Simulation summary

1. pyrochlore Hg2Ru2O7: r2SCAN+rVV10 modulus of rigidity 84 GPa, modulus of elasticity in tension 220 GPa
2. scheelite-type BaMoO4 (I41/a): r2SCAN+rVV10 modulus of rigidity 27 GPa, modulus of elasticity in tension 70 GPa
3. Nb4GaB (Cmcm, orthorhombic): r²SCAN modulus of rigidity 85 GPa, modulus of elasticity in tension 224 GPa
4. Sc12Co6Al (Im-3): r²SCAN modulus of rigidity 41 GPa, modulus of elasticity in tension 104 GPa
5. Zr3CBi (Pnma): r²SCAN modulus of rigidity 59 GPa, modulus of elasticity in tension 154 GPa
6. Zr8C4N3 (C2/m, monoclinic): r²SCAN modulus of rigidity 154 GPa, modulus of elasticity in tension 374 GPa
7. La3AlGe (Pmc2_1, orthorhombic): r²SCAN modulus of rigidity 27 GPa, modulus of elasticity in tension 68 GPa
8. LiSb2Te4 (R-3m, rhombohedral): r2SCAN+D4 modulus of rigidity 16 GPa, modulus of elasticity in tension 40 GPa